## BaLa5S8 (I-4)
PET-OMat-S (machine-learned potential) results
remark: without LO-TO splitting
ω_max(Γ): 267 1/cm

## tetragonal V5W4Nb (#123)
PET-OMat-S (machine-learned potential) results
remark: without LO-TO splitting
ω_max(Γ): 298 1/cm

## orthorhombic NiFeHfSi2 (#66)
SevenNet-l3i5 (machine-learned potential) results
remark: without LO-TO splitting
ω_max(Γ): 486 1/cm

## tetragonal Al5Co4Ta (#123)
DFT (PBEsol) results
remark: without LO-TO splitting
ω_max(Γ): 412 1/cm

## CoPt (P4/nmm)
DFT (PBEsol) results
remark: without LO-TO splitting
ω_max(Γ): 264 1/cm

## orthorhombic AgMo (#51)
DFT (PBEsol) results
remark: without LO-TO splitting
ω_max(Γ): 207 1/cm

## YTiBr6 (Fm-3m)
SevenNet-l3i5 (machine-learned potential) results
remark: without LO-TO splitting
ω_max(Γ): 213 1/cm

## trigonal PtNbSSe3 (#156)
rVV10 results
remark: without LO-TO splitting
ω_max(Γ): 321 1/cm

## hexagonal AlCo3MoNb3 (#187)
PET-OMat-S (machine-learned potential) results
remark: without LO-TO splitting
ω_max(Γ): 334 1/cm

## monoclinic KHSe (#11)
HSE06 hybrid DFT results
remark: doubtful: it relaxed to a cell whose proportions differ from the given one's by over 8%; without LO-TO splitting
ω_max(Γ): 2379 1/cm

## orthorhombic Ti4MgCaO10 (#38)
MACE-MPA-0 (machine-learned potential) results
remark: without LO-TO splitting
ω_max(Γ): 955 1/cm

## hexagonal Ga2La (#191), -2% uniaxial strain parallel to [1-100]
HSE06 hybrid DFT results
remark: without LO-TO splitting
ω_max(Γ): 261 1/cm

## Zn8Ge (I4/mmm)
DFT (PBEsol) results
remark: without LO-TO splitting
ω_max(Γ): 165 1/cm

## tetragonal Ni6CrSb (#123)
MACE-MPA-0 (machine-learned potential) results
remark: without LO-TO splitting
ω_max(Γ): 240 1/cm

## orthorhombic LaAuSbBi (#25)
PET-OMAD-S (machine-learned potential) results
remark: without LO-TO splitting
ω_max(Γ): 138 1/cm

## rhombohedral Sn2Mn3S2 (#166)
SevenNet-l3i5 (machine-learned potential) results
remark: without LO-TO splitting
ω_max(Γ): 364 1/cm